First-principles data

We ran HSEsol on CdAlSbTe in R3m (remark: without LO-TO splitting) and found that its highest-frequency Γ mode without LO–TO splitting is 319 cm^-1.